DFT results

r2SCAN+rVV10 predicts that SiH4 adsorbed on hydroxylated α-Al2O3(1-102), with 4.1 terminal OH and 4.1 bridging OH per nm² (coverage 0.82 per nm², intact) has a net Bader charge on the adsorbate of 0.00 e and a vacuum level shift on adsorption of -0.15 eV.

rev-vdW-DF2 gives CF$_{3}$C(O)CC(CF)O adsorbed on the Cu (111) facet a net Bader charge on the adsorbate of -1.38 e, a work function change on adsorption (one adsorbate per 1.41 nm²) of 0.89 eV and a highest harmonic wavenumber of the adsorbate of 1602 cm-1.

rev-vdW-DF2 gives cyclo[CH$_{2}$CH$_{2}$CH$_{2}$CH$_{2}$CH]* on Si-terminated TaSi$_{2}$(10$\bar{1}$2) a net Bader charge on the adsorbate of -0.66 e, a work function change on adsorption (one adsorbate per 1.53 nm²) of -0.50 eV and a highest harmonic wavenumber of the adsorbate of 3001 cm-1.

r2SCAN+rVV10 gives O adatom on amorphous Ta$_{2}$O$_{5}$ with 4.7 OH/nm² (coverage 0.79 per nm²) (remark: one small patch, and a learned potential made the glass; the surface is metastable, as it has a lower form; a bond of the surface opens) a net Bader charge on the adsorbate of -0.54 e, a vacuum level shift on adsorption of 0.24 eV and a magnitude of the adsorbate's Hirshfeld spin moment of 0.00 μB.

r2SCAN+rVV10 gives HfCp2Me2 adsorbed on α-cristobalite SiO2(101) with 2.4 OSiMe3 and 2.4 OH per nm² (coverage 0.61 per nm², intact) (remark: one of several forms of this termination) a net Bader charge on the adsorbate of 0.00 e and a vacuum level shift on adsorption of 0.25 eV.

rev-vdW-DF2 gives CH2C(CH)CH2 adsorbed on Ru(10-11) a net Bader charge on the adsorbate of -0.63 e, a work function change on adsorption (one adsorbate per 0.93 nm²) of -0.61 eV and a highest harmonic wavenumber of the adsorbate of 3057 cm-1.

r2SCAN+rVV10 predicts that GaMe3 adsorbed on chlorinated rutile TiO2(110), with 2.6 terminal Cl and 2.6 bridging Cl per nm² (coverage 0.87 per nm², intact) (remark: at best metastable, as a reacted form is lower in r2SCAN+rVV10) has a net Bader charge on the adsorbate of 0.11 e and a vacuum level shift on adsorption of -0.27 eV.

r2SCAN+rVV10 predicts that atomic O adsorbed on bare wurtzite ZnO(10-10) (coverage 0.75 per nm²) (remark: a bond of the surface opens) has a net Bader charge on the adsorbate of -0.57 e, a vacuum level shift on adsorption of 0.28 eV and a magnitude of the adsorbate's Hirshfeld spin moment of 0.00 μB.

rev-vdW-DF2 predicts that Co(tmeda) adsorbed on Al/Co-terminated CoAl(110) (tmeda: tetramethylethylenediamine) has a net Bader charge on the adsorbate of 0.14 e, a work function change on adsorption (one adsorbate per 0.91 nm²) of -2.17 eV and a highest harmonic wavenumber of the adsorbate of 3020 cm-1.

rev-vdW-DF2 gives SiHN(CH3)2 adsorbed on Ru/Si-terminated CsCl-type RuSi(110) a net Bader charge on the adsorbate of 0.07 e, a work function change on adsorption (one adsorbate per 0.97 nm²) of -0.96 eV and a highest harmonic wavenumber of the adsorbate of 3024 cm-1.

rev-vdW-DF2 gives Mo(NH3)Cl5 adsorbed on Mo/N-terminated β-Mo2N(001) (remark: some starts fell apart, so it may be short-lived) a net Bader charge on the adsorbate of -1.29 e, a work function change on adsorption (one adsorbate per 1.08 nm²) of 0.27 eV and a highest harmonic wavenumber of the adsorbate of 3455 cm-1.

rev-vdW-DF2 predicts that ring-C6 adsorbed on Al/Ni-terminated NiAl(110) (ring-C6: a ring of bare carbon atoms) has a net Bader charge on the adsorbate of -3.20 e, a work function change on adsorption (one adsorbate per 0.94 nm²) of 0.23 eV and a highest harmonic wavenumber of the adsorbate of 1185 cm-1.

rev-vdW-DF2 gives SiCl$_{2}$SiCl$_{3}$ adsorbed on the Si-terminated NiSi$_{2}$(111) surface a net Bader charge on the adsorbate of -0.24 e, a work function change on adsorption (one adsorbate per 1.15 nm²) of 0.29 eV and a highest harmonic wavenumber of the adsorbate of 565 cm-1.

rev-vdW-DF2 gives nitrogen adatom on the (111) surface of iridium a net Bader charge on the adsorbate of -0.75 e, a work function change on adsorption (one adsorbate per 1.03 nm²) of 0.02 eV and a highest harmonic wavenumber of the adsorbate of 535 cm-1.

rev-vdW-DF2 gives SiH$_{3}$SiHSiH$_{3}$(ads) on Si-terminated t-MoSi$_{2}$(112) (Mo precoverage = 19.4 nm⁻²) (1.24 nm² cell) (remark: the surface itself rearranges; a bond is so stretched that an adsorbate may be little more than its pieces; the layer rearranges into a lower form than its reference; an adsorbed state may be short-lived) a net Bader charge on the adsorbate of -1.22 e, a work function change on adsorption of 0.34 eV and a highest harmonic wavenumber of the adsorbate of 2121 cm-1.

rev-vdW-DF2 gives BHN(CH$_{3}$)$_{2}$ adsorbed on the Mo (110) facet a net Bader charge on the adsorbate of -0.60 e, a work function change on adsorption (one adsorbate per 1.12 nm²) of -0.71 eV and a highest harmonic wavenumber of the adsorbate of 2995 cm-1.

r2SCAN+rVV10 gives SiMe2(NMe2)2 adsorbed on bare C54-TiSi2(001) (coverage 0.64 per nm², intact) (remark: the thin slab distorts; the surface is metastable, as it has a lower form) a net Bader charge on the adsorbate of -0.10 e and a work function change on adsorption of -0.89 eV.

rev-vdW-DF2 gives BH$_{3}$ adsorbed on Rh(111) with an Cl precoverage of 4.0 nm⁻² (1.01 nm² cell) a net Bader charge on the adsorbate of -0.06 e, a work function change on adsorption of 0.05 eV and a highest harmonic wavenumber of the adsorbate of 1895 cm-1.

r2SCAN+rVV10 predicts that ZrCp(NMe2)3 adsorbed on hydroxylated monoclinic ZrO2(-111), with 4.5 bridging OH per nm² (coverage 0.75 per nm², intact) has a net Bader charge on the adsorbate of 0.03 e and a vacuum level shift on adsorption of -0.19 eV.

rev-vdW-DF2 gives CH3CH2CH2CH2 adsorbed on Si-terminated NbSi2(10-12) a net Bader charge on the adsorbate of -0.65 e, a work function change on adsorption (one adsorbate per 1.53 nm²) of -0.41 eV and a highest harmonic wavenumber of the adsorbate of 3014 cm-1.

rev-vdW-DF2 predicts that CoH(PF3)4 adsorbed on Co/Si-terminated CoSi(100) precovered with 15.4 Si per nm² (1.56 nm² cell) (remark: the layer is metastable) has a net Bader charge on the adsorbate of -0.20 e, a work function change on adsorption of 0.09 eV and a highest harmonic wavenumber of the adsorbate of 1655 cm-1.

rev-vdW-DF2 predicts that the cyclo[CH$_{2}$CH$_{2}$CH$_{2}$CH$_{2}$CH] ring adsorbed on Si-terminated PtSi(011) (b < a < c setting) has a net Bader charge on the adsorbate of -0.58 e, a work function change on adsorption (one adsorbate per 1.58 nm²) of -0.34 eV and a highest harmonic wavenumber of the adsorbate of 2990 cm-1.

r2SCAN+rVV10 predicts that AsH3 adsorbed on bare RuAl(110) (coverage 1.00 per nm², intact) (remark: at best metastable, as a reacted form is lower in r2SCAN+rVV10) has a net Bader charge on the adsorbate of 0.12 e and a work function change on adsorption of -0.49 eV.

rev-vdW-DF2 gives AlBrI$_{3}$ adsorbed on the Al-terminated (110) surface of γ-TiAl a net Bader charge on the adsorbate of -1.96 e, a work function change on adsorption (one adsorbate per 1.37 nm²) of 0.03 eV and a highest harmonic wavenumber of the adsorbate of 322 cm-1.

r2SCAN+rVV10 gives SiCl$_{4}$ adsorbed on the clean Ag(111) surface (coverage 0.87 per nm², intact) (remark: at best metastable, as a reacted form is lower in r2SCAN+rVV10) a net Bader charge on the adsorbate of -0.03 e and a work function change on adsorption of -0.37 eV.

r2SCAN+rVV10 gives HF on amorphous InGaZnO$_{4}$ with 6.9 OH/nm² (coverage 0.86 per nm², intact) (remark: one small patch, and a learned potential made the glass; the surface is metastable, as it has a lower form; at best metastable, as a reacted form is lower in r2SCAN+rVV10; a bond of the surface opens) a net Bader charge on the adsorbate of -0.10 e and a vacuum level shift on adsorption of 0.60 eV.

r2SCAN+rVV10 gives Hf(NEtMe)4 adsorbed on amorphous HfO2 with 6.7 OH per nm² (coverage 0.42 per nm², intact) (remark: partly dissociated, with a bond stretched by over 18%; one small patch, and a learned potential made the glass; at best metastable, as a reacted form is lower in r2SCAN+rVV10) a net Bader charge on the adsorbate of 0.01 e and a vacuum level shift on adsorption of 0.14 eV.

r2SCAN+rVV10 gives InMe3 adsorbed on bare α-MoO3(010) (coverage 0.77 per nm², intact) (remark: the gap nearly closes, so it's sensitive to the cell and method; at best metastable, as a reacted form is lower in r2SCAN+rVV10) a net Bader charge on the adsorbate of 0.26 e and a vacuum level shift on adsorption of -0.42 eV.

r2SCAN+rVV10 predicts that pyridine adsorbed on bare rutile SnO2(110) (coverage 0.78 per nm², intact) has a net Bader charge on the adsorbate of 0.17 e and a vacuum level shift on adsorption of -1.45 eV.

r2SCAN+rVV10 gives HfCp(NMe2)3 adsorbed on a free monolayer of MoS2, with one top S in 16 missing (coverage 0.72 per nm², intact) (remark: the gap nearly closes, so it's sensitive to the cell and method) a net Bader charge on the adsorbate of 0.05 e and a vacuum level shift on adsorption of -0.33 eV.

r2SCAN+rVV10 gives Mo(CO)6 adsorbate on a clean MgO(100) substrate (associative (non-dissociative) adsorption at 0.71 nm⁻²) (remark: a bond of the surface opens) a net Bader charge on the adsorbate of -0.60 e and a vacuum level shift on adsorption of 1.05 eV.

rev-vdW-DF2 gives Ta((CH3)3CNH)(NH) adsorbed on N-terminated ε-TaN(10-11) a net Bader charge on the adsorbate of -0.41 e, a work function change on adsorption (one adsorbate per 1.12 nm²) of -0.88 eV and a highest harmonic wavenumber of the adsorbate of 3347 cm-1.